Calculated properties

LaCuAl4Si2 in P4/mmm by DFT (PBEsol) => ΔHf -0.34 eV/atom